Computed values

[r2SCAN+rVV10] PaHCl (R3̄m): wavelength of the reflectance dip = 480 nm, minimum reflectance of the dip = 27 %
[DFT (r2SCAN)] TiTa₃Nb₄ (P4/mmm): wavelength of the reflectance dip = 540 nm, minimum reflectance of the dip = 45 %
[DFT (r2SCAN)] HfZnGe2 (P4/nmm): wavelength of the reflectance dip = 490 nm, minimum reflectance of the dip = 51 %
[DFT (r2SCAN)] SrMg2Au2Ge2 (R-3m): wavelength of the reflectance dip = 460 nm, minimum reflectance of the dip = 36 %